First-principles data

interstitial F at the (211) twin boundary in C11b WSi2, solute concentration at the boundary of 1 atom/0.85 nm² by r2SCAN (remark: not checked against measurements) => minimum segregation energy over all sites, referenced to an interstitial site in bulk WSi2 (negative = attractive) -3.26 eV